Simulation summary

crystal, case, functional, remark, result
short-circuited Mo(110)/Hf0.5Zr0.5O2(001)/Mo(110) capacitor with a polar Pca2_1 film, "8 cation planes thick, ordered alloy, bcc Mo strained to fit the film, abrupt single-domain model, polarization counted from cubic fluorite, with 1 O removed for each outermost cation at its top interface, at the bottom electrode", LDA on r2SCAN+rVV10 geometries, the same calculation in r2SCAN+rVV10 missed its lab check; includes any change in the interface's bonding, change in the electron barrier on polarization switching (pointing away from the electrode minus toward it) -0.21 eV
α-cristobalite SiO2(101) at a surface fluorine density of 4.9 nm⁻², "ligand transfer F* + GaCl3 → Cl* + GaFCl2, which hands Cl to a top Si atom (originally bonded to 3 O and 1 F), 1.63 nm² surface cell", ωB97M-V//r2SCAN+rVV10, r2SCAN+rVV10 missed its lab check on barriers; a higher saddle may lie on the way, "activation barrier (from the adsorbed state) 1.27 eV; transition-state energy (relative to the separated reactants) 0.74 eV; reverse barrier (from the adsorbed products) 0.51 eV; overall barrier (largest rise from any state to a later one, desorption included) 1.39 eV"